First-principles data

1. Si substituting for Mo at the coincidence interface of tetragonal MoSi2(110) with β-Si3N4(0001), one antisite atom per 0.53 nm², matched at 3:1 surface cells, rotated by 29.9°, Si3N4 strained by 3.1% and 2.8%: r²SCAN (remark: not checked against measurements; an idealized interface, with no sites tried inside the Si3N4; the two sides sheared, so it depends on the coverage; the fracture surfaces are metastable; includes a transfer of charge that parted faces wouldn't have) free-surface segregation energy from a substitutional site in bulk MoSi2 (negative if bound) (antisite atom on the Si3N4 fracture surface) -4.54 eV
2. amorphous indium gallium zinc oxide with an atomic ratio of In:Ga:Zn = 1:1:4, Zn atom (bonded to 4 O; 3.39 Å from the defect) at interstitial H (charge +1; as a hydroxyl; nearest metals Zn at 2.4 Å, Ga at 2.4 Å, Zn at 2.6 Å, In at 2.7 Å and Ga at 3.3 Å): HSE06 on r2SCAN geometries (remark: such values missed their lab check; a learned potential made the glass; includes a lasting rearrangement of the glass) quadrupole coupling C_Q of ⁶⁷Zn 34.1 MHz
3. vacancy-compensated Er-doped Hf0.5Zr0.5O2 in the antipolar Pbca structure, 6.25% Er on cation sites, 1.56% V_O on O sites, clamped to the polar phase's (001) plane at -2% biaxial strain, in its own lowest orientation, one quasi-random Hf15Zr15Er2O63 cell: r2SCAN+rVV10 effective coordination number of O 3.4, mean bond length of O 2.141 Å
4. zincblende GaAs (No. 216), gallium-vacancy-assisted migration of gallium-site scandium, path: the lowest for long-range travel, charge -3: r²SCAN (remark: a rival form or path lies close; this method missed its lab check) migration volume (positive if pressure raises the barrier) -0.4 Å³, slope of the migration barrier with tensile biaxial strain in the (001) plane (minimum over orientations) -40 meV/%, slope of the migration barrier with tensile biaxial strain in the (001) plane (maximum over orientations) 68 meV/%, slope of the migration barrier with tensile strain under uniaxial stress along [110] (minimum over orientations) -28 meV/%, slope of the migration barrier with tensile strain under uniaxial stress along [110] (maximum over orientations) 66 meV/%
5. CH3N(CH3)CH2CH2NCH3* → CH3N(CH3)CH2CH2NCH2* + H* on the Al-terminated Ni2Al3(10-11) surface: harmonic transition-state theory on RPBE//rev-vdW-DF2 (remark: the barrier may be too low, as DFT didn't follow the whole path) log10 of the forward rate constant in s⁻¹ (200 °C) 3.0, log10 of the forward rate constant in s⁻¹ (300 °C) 4.8, log10 of the forward rate constant in s⁻¹ (400 °C) 6.0, log10 of the backward rate constant in s⁻¹ (300 °C, per site at unit coverages) 2.5
6. gaseous GeCl3(OCH2CF3), name: trichloro(2,2,2-trifluoroethoxy)germane: G0W0@ωB97X-D3(BJ)//ωB97X-D3(BJ) binding energy of occupied level 13 (counted from the highest, with levels of like energy grouped) 15.8 eV, binding energy of occupied level 14 (counted from the highest, with levels of like energy grouped) 16.9 eV, binding energy of occupied level 15 (counted from the highest, with levels of like energy grouped) 17.0 eV, binding energy of occupied level 16 (counted from the highest, with levels of like energy grouped) 17.3 eV, binding energy of occupied level 17 (counted from the highest, with levels of like energy grouped) 18.7 eV, binding energy of occupied level 18 (counted from the highest, with levels of like energy grouped) 19.9 eV
7. tetragonal IrO2 (No. 136), B at a vacancy trap on the O sublattice: r²SCAN (remark: not checked against measurements) log10 of the vacancies per host atom needed to trap half of the B (100 °C) -8.7, log10 of the vacancies per host atom needed to trap half of the B (400 °C) -5.1, log10 of the vacancies per host atom needed to trap half of the B (800 °C) -3.4
8. AlHCl2 on the Al/Ru-terminated (110) surface of RuAl: optB88-vdW//rev-vdW-DF2 (remark: the same calculation in rev-vdW-DF2 missed its lab check; some starts fell apart, so it may be short-lived) adsorption energy (negative if bound) -2.83 eV, formation energy (against Al(s), HCl(g) and H2(g)) -4.74 eV
9. amorphous In2O3, O atom (neighbours In at 2.09 Å (which has 6 O), In at 2.16 Å (5 O), In at 2.19 Å (5 O), In at 2.26 Å (6 O)), defect-free, quenched sample 7, 1 eV broadening, energy scale calibrated to ZnO's measured peak: LAK with a full core hole on r2SCAN geometries (remark: such values missed their lab check; a learned potential made the glass) onset of the O K-edge absorption (where the cross-section reaches 0.25 Mb) 531.59 eV, centroid of the O K-edge absorption (over 528 to 548 eV) 538.49 eV, peak energy of the O K-edge absorption (1st of 2 peaks) 533.4 eV, peak energy of the O K-edge absorption (2nd of 2 peaks) 537.8 eV
10. gaseous In2(mmp)2(Me)4 in the saturated vapor over solid In2(mmp)2(Me)4, molecular crystal, space group P21/c, 2 formula units per primitive cell: r2SCAN+rVV10//rev-vdW-DF2 (remark: the same calculation in rev-vdW-DF2 missed its lab check on differences between like compounds; melting and decomposition are ignored) mole fraction (at the temperature where the vapor pressure is 1 Torr) 1
11. reaction Rh(CH2CHCH2)(CO)2* → Rh(CH2CHCH2)(CO)* + CO* on Si-terminated MnP-type RhSi(011) (axes b < a < c) precovered with 20.2 Rh per nm², 1.58 nm² cell: r2SCAN+rVV10//rev-vdW-DF2 (remark: the same calculation in rev-vdW-DF2 missed its lab check on clean surfaces' barriers; an adsorbed state may be short-lived; it may split as it lands; the surface itself rearranges) activation barrier from the adsorbed reactant 0.22 eV
12. reaction Hf(cyclo[CCHCHCHCH])Cp(NH)* → Hf(cyclo[CCHCHCHCH])(NH)* + (Cp)* on Hf/N-terminated HfN(100): RPBE//rev-vdW-DF2 activation barrier from the adsorbed reactant 0.94 eV
13. baddeleyite (ZrO2), complex formed by gallium substituting for zirconium and a missing oxygen atom, charge +2, spin 1/2, on the O site with 3 Zr at a mean 2.09 Å, about C1 symmetry, nucleus: Zr with 7 O at 2.03 to 2.68 Å, 2.68 Å from the atom with the most spin: DD-PBE0 on HSE06 geometries quadrupole coupling eQVzz/h of ⁹¹Zr -67.4 MHz, net spin on the atom (in its Voronoi cell) -0.005 electrons
14. defect complex of an oxygen vacancy and an added selenium atom near the a-SiO2/a-InGaZnO4 heterointerface, 0.8 Å into the amorphous InGaZnO4 from interface 1: TASK (remark: one site in one model; shallow levels aren't counted; includes a wider rearrangement of the stack; a more oxidized form may be more stable) stable charge with the Fermi level at the VBM of amorphous InGaZnO4 4 e, stable charge with the Fermi level at the CBM of amorphous InGaZnO4 0.00 e
15. SiH3 adsorbed on (112)-oriented, Si-terminated tetragonal WSi2 after prior adsorption of 12.9 O atoms/nm², 1.24 nm² cell: rev-vdW-DF2 (remark: the surface itself rearranges; may include a further rebuilding of the surface) shortest bond from adsorbate Si to surface Si 2.40 Å, longest Si-H bond length within the adsorbate 1.56 Å
16. α-GaN, complex formed by manganese substituting for gallium and lithium in an interstitial position, charge 0, spin 5/2, about Cs symmetry, nucleus: Li with 3 N at 1.94 to 1.99 Å, 1 Mn at 2.31 Å and 5 Ga at 2.33 to 2.45 Å, part of the defect, 2.31 Å from the atom with the most spin: DD-PBE0 on HSE06 geometries isotropic ⁷Li hyperfine coupling a 2.61 MHz, axial ⁷Li hyperfine coupling b (A∥ = a + 2b) 2.37 MHz, quadrupole coupling eQVzz/h of ⁷Li -0.14 MHz, net spin on the atom (in its Voronoi cell) 0.039 electrons
17. theta-Al2O3, complex formed by gallium substituting for aluminum and a missing aluminum atom, charge -2, spin 1/2, on the Al site with 4 O at a mean 1.77 Å and the Al site with 4 O at a mean 1.77 Å, about C1 symmetry, nucleus: Al with 6 O at 1.81 to 2.09 Å, part of the defect, 6.33 Å from the atom with the most spin: r2SCAN on HSE06 geometries quadrupole coupling eQVzz/h of ²⁷Al -11.0 MHz, net spin on the atom (in its Voronoi cell) 0.000 electrons
18. the aqueous cleavage of the Si-O bond of Si(CH3)2F-OSiH3 (a cluster model of a low-k organosilicate) by water (helped by H3PO4), 3 further explicit waters, etchant at 1 mol/L, associative path: ωB97M-V/C-PCM//B3LYP-D4 (remark: this method missed its lab check; the change with temperature is unreliable) log10 of the Eyring rate per bond in s⁻¹ (80 °C, 1 mol/L of etchant) -2.5, log10 of the Eyring rate per bond in s⁻¹ (160 °C, 1 mol/L of etchant) -1.6
19. CuCl (110) surface, ligand transfer Cl* + BBr3 → Br* + BClBr2, which hands Br to a top Cu atom (originally bonded to 3 Cl), 1.60 nm² cell: r2SCAN+rVV10 (remark: the ligand ends on another atom; the whole slab distorted, so it may not be the real surface) zero-point correction to the reaction energy (from the separated reactants to the separated products) 0.01 eV
20. a free-standing (010) film of 6 cation layers cut from polar orthorhombic (Pca21) ZrO2, polar axis c, 2×1 cell, bare, doped with 2 La for Zr and 1 O vacancy per 54 Å² cell, dopants in the second cation layer: LDA on r2SCAN+rVV10 geometries (remark: the same calculation in r2SCAN+rVV10 missed its lab check; the doped film is only metastable with the dopants in the middle) segregation energy from the film's middle (negative if favorable) -0.032 eV per La
21. protolytic elimination of HCl from NbCl4I + HI to form NbCl3I2 in the gas phase: transition-state theory with Eckart tunneling on ωB97M-V//ωB97X-D3(BJ) (remark: this method missed its lab check on rates) log10 of the rate constant in cm³ molecule⁻¹ s⁻¹ (100 °C, high-pressure limit) -18.9, log10 of the rate constant in cm³ molecule⁻¹ s⁻¹ (200 °C, high-pressure limit) -17.8, log10 of the rate constant in cm³ molecule⁻¹ s⁻¹ (300 °C, high-pressure limit) -17.1, log10 of the rate constant in cm³ molecule⁻¹ s⁻¹ (400 °C, high-pressure limit) -16.5
22. uncovered (100) face of copper, surface Cu atom (bonded to 8 Cu, and to Si and I of the adsorbate; 0.1 Å above the adsorbate-free surface's top heavy atom; one of 2 alike) beside reacted SiH2I2 (split into SiH2 (on Cu) and 2 × I (on Cu)), coverage 0.99 per nm²: r2SCAN ΔSCF on r2SCAN+rVV10 geometries (remark: its lab check passed, but had no case like this; other products may be lower) core-level Cu 2p3/2 binding energy (from the Fermi level, calibrated to one measured line) 932.87 eV, core-level Cu 2p3/2 binding-energy shift (relative to the substrate's own line) 0.07 eV, initial-state part of the Cu 2p3/2 shift (relative to the substrate's own line) 0.03 eV, final-state (screening) part of the Cu 2p3/2 shift (relative to the substrate's own line) 0.04 eV
23. amorphous indium gallium zinc oxide with an atomic ratio of In:Ga:Zn = 5:1:6, O atom (bonded to 3 In and 1 Ga; 3.33 Å from the defect) at interstitial H (charge -1; as a hydroxyl; nearest metals Zn at 2.5 Å, Zn at 2.6 Å, Ga at 2.6 Å, Zn at 2.7 Å and Zn at 3.0 Å): HSE06 on r2SCAN geometries (remark: such values missed their lab check; a learned potential made the glass; it may ionize in a larger cell; metals trap two of the electrons, and in HSE06 such forms are almost never as stable as charge +1; includes a lasting rearrangement of the glass; the sign means little, as η is near 1) quadrupole coupling C_Q of ¹⁷O 3.27 MHz
24. α-cristobalite SiO2(101) with 4.9 single silanols per nm², reaction O-GaCl2* + H2O → O-GaCl(OH)* + HCl (co-reactant's ligand exchange; following O-H* + GaCl3 → O-GaCl2* + HCl; the grafted Ga is bonded to one O and one OH of the surface), 1.63 nm² cell: r2SCAN+rVV10 calculated gap of the thin slab with its surface states (before the step) 6.19 eV, calculated gap of the thin slab with its surface states (at the transition state) 4.88 eV, calculated gap of the thin slab with its surface states (after the step, with any gaseous product gone) 6.19 eV
25. amorphous indium gallium oxide with an atomic In:Ga ratio of 1:5, O atom (neighbours Ga at 1.85 Å (which has 4 O), Ga at 1.86 Å (4 O), In at 2.18 Å (6 O)), defect-free, quenched sample 6, 1 eV broadening, energy scale calibrated to ZnO's measured peak: LAK with a full core hole on r2SCAN geometries (remark: such values missed their lab check; a learned potential made the glass) onset of the O K-edge absorption (where the cross-section reaches 0.25 Mb) 532.32 eV, centroid of the O K-edge absorption (over 528 to 548 eV) 538.47 eV, peak energy of the O K-edge absorption (1st of 3 peaks) 534.1 eV, peak energy of the O K-edge absorption (2nd of 3 peaks) 536.5 eV, peak energy of the O K-edge absorption (3rd of 3 peaks) 544.7 eV
26. gas-phase abstraction NbH3Cp2 + NH2 → NbH2Cp2 + NH3: PW6B95-D3(BJ)//ωB97X-D3(BJ) (remark: the same calculation in ωB97M-V missed its lab check on transition metals' reaction enthalpies) reaction enthalpy at 298 K -190.8 kJ/mol
27. monoclinic HfO2 (No. 14), complex formed by magnesium substituting for hafnium and zirconium substituting for hafnium, charge 0, atom: Zr with 7 O at 2.04 to 2.27 Å, part of the defect: PBEsol ΔSCF on r2SCAN geometries (remark: such values missed their lab check, which had only other elements) core-level Zr 3d binding-energy shift (relative to Zr on Hf's site at charge 0) 0.03 eV
28. hexagonal CdSe (No. 186), fluorine on a selenium site at an I2-type (0001) stacking fault, charge +1: r²SCAN (remark: not checked against measurements) segregation energy (on the site nearest the fault plane, negative if bound, from the side of the polar fault on which the guest's energy is lower) 0.048 eV, segregation energy (on the lowest site near the fault, negative if bound, from the side of the polar fault on which the guest's energy is lower) -0.001 eV
29. Y/V co-substituted Pca2₁ HfO2 (Y on 3.12% of cation sites, V on 3.12% of cation sites), stress-free, one quasi-random Hf30YVO64 cell: LDA (remark: not checked against measurements) mean optical permittivity 5.32
30. F at the (20-21)[1-210] symmetric tilt grain boundary in hcp Ru, 1.39 solute atoms per nm²: r²SCAN (remark: this method missed its lab check) segregation energy from its most stable site in bulk Ru (negative if bound) (most stable site) -1.66 eV
31. zinc blende GaN with Be on 12.5% of the cation sites and Ge on 12.5% of the cation sites, stress-free, one quasi-random Ga36Be6Ge6N48 cell: HSE06 on r2SCAN+rVV10 geometries (remark: not checked against measurements) highest filled level relative to the wurtzite phase's (aligned at the anions) -0.31 eV, lowest empty level relative to the wurtzite phase's (aligned at the anions) -0.06 eV
32. single zirconium atom on the (110) face of rhodium: transition-state theory on r2SCAN+rVV10 with PBEsol's prefactor (remark: this method missed its lab check on barriers; the adatom is metastable, as it's lower once it enters or rearranges the surface; the slab's magnetism may be an artefact; the prefactor is assumed, and may be tenfold off) rate per path of exchange with a surface atom (25 °C) 2.9e+06 s⁻¹, rate per path of exchange with a surface atom (100 °C) 4.1e+07 s⁻¹, rate per path of exchange with a surface atom (250 °C) 8.2e+08 s⁻¹, rate per path of exchange with a surface atom (400 °C) 4.3e+09 s⁻¹